Formula  Symmetry  Case  Theory  Volume per atom [Å³/atom]
Ti$_2$ZrSnO$_8$  Pmm2  9 GPa  rigid-ion Morse (force field)  10.9
Ge$_3$Sb$_4$  P31c  -  LDA  29.8